Simulation summary

r²SCAN+rVV10 run on monoclinic C18Ca3F2 (space group Cm, #8) finished: calculated energy band gap = 0.00 eV
r²SCAN run on CaGaAlSiN4 (space group P31) finished: calculated energy band gap = 3.42 eV
HSE06 run on tetragonal AgGaS4Si (space group I-4, #82) finished: calculated energy band gap = 3.44 eV
HSE06 run on Li2ZnPtTi2O8 (space group P212121) finished: calculated energy band gap = 4.01 eV
HSE06 run on cubic Ba2H6Mg (space group Fm-3m, #225) finished: calculated energy band gap = 3.38 eV
r²SCAN run on SnTa4Nb4O21 (space group P2/c) finished: calculated energy band gap = 2.18 eV
HSE06 run on russellite BWO finished: calculated energy band gap = 3.37 eV
r²SCANh run on trigonal Cs3KO6Te2 (space group P321, #150) finished: calculated energy band gap = 4.63 eV
HSE06 run on monoclinic HfO4Th (space group P2/c, #13) finished: calculated energy band gap = 6.34 eV
HSE06 run on orthorhombic CaCdO12Pd2Sn4 (space group Pmmm, #47) finished: calculated energy band gap = 1.63 eV
r²SCAN run on tetragonal Ca3Ge2 (space group P4/mbm, #127) finished: calculated energy band gap = 0.00 eV
r²SCAN run on Fe4Pd5B (space group P1) finished: calculated energy band gap = 0.00 eV
HSE06+D3 run on monoclinic In3P3S8Se4 (space group C2, #5) finished: calculated energy band gap = 2.94 eV
HSE06 run on tetragonal AgBS2 (space group I-42d, #122) finished: calculated energy band gap = 2.97 eV
r²SCANh run on triclinic ClN47W24 (space group P1, #1) finished: calculated energy band gap = 1.02 eV
HSE06 run on triclinic AuCa6Ga18La5O6S36 (space group P1, #1) finished: calculated energy band gap = 1.85 eV